Within r2SCAN meta-GGA, SrPd2Si2 (space group P4/nmm) is found to have an elastic tensor component C11 of 169 GPa, an elastic tensor component C12 of 52.6 GPa, an elastic tensor component C13 of 80.2 GPa, an elastic tensor component C33 of 137 GPa, an elastic tensor component C44 of 56.7 GPa and an elastic tensor component C66 of 27.7 GPa.